Zr2FePdBi2 in I-42d, #122; r2SCAN shifted to the HSE06 gap; ordinary-ray index of refraction at a wavelength of 589 nm 5.88; refractive index along the c axis at 589 nm 5.71
Fe2Co3Pt3 in Pmmm, #47; r2SCAN; iron electric field gradient (Vzz) 0.94 ×10²¹ V/m²; iron electric field gradient (EFG) asymmetry parameter 0.73
Y4Al3Sn in Pmm2, #25; r2SCAN; average Bader charge of Y 1.51 e; average Bader charge of Al -1.28 e; average Bader charge of Sn -2.22 e
Sc13In2 in P-1, #2; r2SCAN; net spin moment 0.29 μB/atom
TbAgCr2O8 in I-4m2, #119; r2SCAN shifted to the HSE06 gap; ordinary-ray index of refraction at a wavelength of 589 nm 2.41; refractive index along the c axis at 589 nm 2.53
CuZnPtO4 in Imma, #74; r2SCAN shifted to the HSE06 gap; zero-frequency electronic refractive index 2.35; high-frequency dielectric constant 5.52; refractive index n (λ = 589 nm) 2.48; long-wavelength Δn 0.134; Δn(589 nm) 0.166; Abbe number (νd) 11
Rb3CuMn2Br9 in P-3m1, #164; r2SCAN+U+rVV10; electronic density of states at the Fermi level N(EF) 0.14 per eV per atom
Na2PbNpCl8 in P2/m, #10; r2SCAN+U; Np spin moment magnitude (with SOC) 2.73 Bohr magnetons; total ms (with SOC) 2.87 μB per formula unit
Zn6Ga2Al in P-1, #2; r2SCAN; elastic constant C24 -4.4 GPa; elastic constant C25 0.1 GPa; elastic constant C26 1.3 GPa; elastic constant C34 -19.7 GPa; elastic constant C35 -1.0 GPa; elastic constant C36 0.6 GPa
La2AgSn8 in P4/mmm; r2SCAN; per-atom electron population of the occupied La(5d) states 2.3; occupied La 5d band centre relative to EF -2.87 eV; per-atom electron population of the occupied La(4f) states 0.2; occupied La 4f band centre relative to EF -1.30 eV; per-atom electron population of the occupied Ag(4d) states 9.8; occupied Ag 4d band centre relative to EF -5.47 eV
SrPd4Sn4 in I4/m, #87; r2SCAN; strontium electric field gradient (Vzz) 7.70 ×10²¹ V/m²; strontium electric field gradient (EFG) asymmetry parameter 0.00; magnitude of CQ(Sr) 56.8 MHz; highest ν_NQR(Sr) 9.47 MHz; palladium electric field gradient (Vzz) -3.78 ×10²¹ V/m²; palladium electric field gradient (EFG) asymmetry parameter 0.77
RhPdCuGe in F-43m; r2SCAN; average volume of rhodium atoms by Bader partitioning 15.6 Å³; average volume of palladium atoms by Bader partitioning 15.1 Å³; average volume of copper atoms by Bader partitioning 10.4 Å³; average volume of germanium atoms by Bader partitioning 12.7 Å³
Hg3CdH4 in Immm, #71; r2SCAN+rVV10; volume-normalized absorption cross section of a small nanosphere in water (400–700 nm) 22 μm²/μm³; volume-normalized absorption cross section of a small nanosphere in water (700–1350 nm) 9.7 μm²/μm³
Cu3ZnF7 in R3m, #160; r2SCAN+U; magnitude of CQ(Zn) 22.4 MHz; highest ν_NQR(Zn) 6.72 MHz
Y2WO6 in P2_12_12_1, #19; r2SCAN; tungsten electric field gradient (Vzz) 15.2 ×10²¹ V/m²; tungsten electric field gradient (EFG) asymmetry parameter 0.65
Mo3Mn8Ru in P3m1, #156; r2SCAN; heat of formation 0.09 eV atom⁻¹
half-Heusler TiNiSb; r2SCAN; real part of the dielectric function at 633 nm 19; ε2 at 633 nm 11
Ca2LaMg2In2 in R-3m; r2SCAN; reflectivity at 450 nm 49 %; reflectivity at 550 nm 53 %; reflectivity at 633 nm 52 %; reflectivity at 650 nm 51 %
YCu in Cmcm, #63; r2SCAN; CIE 1976 lightness 81; CIELAB a* (+ red, − green) 1; b* value 13; metric chroma C*ab 13
LiTl2AgF8 in P-1, #2; r2SCAN; per-atom electron population of the occupied F(2p) states 5.6; occupied F 2p band center relative to the valence band maximum -4.18 eV
CuScTe2 in R3m; r2SCAN+rVV10; per-atom electron population of the occupied Te(5p) states 4.7; occupied Te 5p band center relative to the valence band maximum -3.33 eV
Ca4MgZnGa2 in R-3m, #166; r2SCAN; real part of the dielectric function at 633 nm -3.6; ε2 at 633 nm 13
FeNi4Cu3 in I4/mmm, #139; r2SCAN; closest Fe–Ni contact distance 2.46 Å; closest Ni–Cu contact distance 2.46 Å
C16H8Br2O4 in C2/c; r2SCAN + SOC; valence-band spin splitting 0.00 meV; linear spin-splitting coefficient for holes 0.00 eV Å; spin splitting ΔCB 0.00 meV; spin-splitting strength α in the conduction band 0.00 eV Å